formula & case & functional & d$_{min}$(Al–Cl) [Å] & distance between the aluminum and nitrogen atoms [Å] \\
\hline
gaseous AlCl3(NMe3)⁺ & doublet, in loosely held pieces, cation of: trichloro(trimethylamine)aluminium & ωB97X-D3(BJ) & 2.040 & 4.475 \\